B3LYP run on CsMnTe2 [P-1] finished: calculated largest eigenvalue gap in the neighborhood of the Fermi level = 0.520 eV, calculated energy separation between the highest filled and lowest empty states = 0.520 eV, max. atomic spin moment ms = 4.043 μ_B
r2SCAN run on Cu2InAlTe4 [I-42m], (100) face, t_film = 15.2 Å finished: surface energy per unit area = 0.56 J/m²
PBEsol run on U4Co3PtSn2 [Amm2] finished: electronic density of states near the Fermi level (within about 0.4 eV) = 2.123 states/eV per atom, DOS spin polarization near EF = 48.69 %, max. atomic spin moment ms = 1.140 μ_B
DD-RSH-CAM run on TaPO5 [P4/nmm], neutral vacancy on the Ta sublattice, 28-atom simulation cell finished: net spin magnetisation per cell = 5 μ_B
SevenNet-l3i5 (machine-learned potential) run on SnGe2SiO8 [Cmmm], neutral vacancy on the O sublattice (next to 2 Ge and 1 Sn), 24-atom cell, μi = μi(pure element) finished: E_form = 3.63 eV
WC run on beta-Li3TaO4 [C2/c], Pt substituting for Li (site 3 of 3), 1 in 12 (remark: doubtful: it includes the strain energy of another functional's geometry) finished: substitutional energy = 6.73 eV
r2SCAN run on ZrAuGa2 [P4/mmm], Li substituting for Ga, 1 in 16 finished: a-axis lattice constant = 4.184 angstrom, cell parameter along the c axis = 3.984 angstrom, doped-site bond distance d_avg, averaged over the 12 nearest neighbours = 2.874 angstrom, change in cell volume per atom = -0.147 %
HSE06 run on CuSiF6 [P-1] (remark: doubtful) finished: calculated largest eigenvalue gap in the neighborhood of the Fermi level = 4.806 eV